First-principles data

| Crystal | System | Method | Remark | Transition level above valence band of amorphous InGaZn4O7 (+1/0) [eV] | Transition level below conduction band of amorphous InGaZn4O7 (+1/0) [eV] | Transition level above valence band of amorphous HfO2 (+1/0) [eV] | Transition level below conduction band of amorphous HfO2 (+1/0) [eV] |
|---|---|---|---|---|---|---|---|
| substitutional lanthanum (La_Hf) near the interface in an amorphous HfO₂-on-InGaZn₄O₇ stack, both layers amorphous | 0.8 Å from interface 1 in a-HfO₂, coordinated by 5 O | HSE06 | one site in one model; a metastable level; involves a charge at which the stack's own anions bond to each other; this method missed its lab check | 2.38 | 0.09 | 2.11 | 3.45 |